Within GGA-PBE, a (100) slab of NTaZr (roughly 8 Å in thickness, outermost Zr sites occupied by Al) is found to have a mean density of states in a window of roughly ±0.2 eV centred on EF of 0.502 states/eV per atom. The (11-20) surface of AlZr (space group P-6m2) (6.1 Å film) was studied in r²SCAN (remark: doubtful: it includes the strain energy of another functional's geometry), where its γ_surf equals 1.29 J m⁻². Within AM05, La2Bi (space group I4/mmm) is found to have a formation enthalpy of -0.75 eV/atom. Within GGA-PBE, the (110) surface of galena (PbS) (space group Fm-3m) (12.7 Å film) is found to have an IP of 4.59 eV. Experiment gives PbS (Fm-3m) an ionisation energy of 5 eV (photoemission threshold).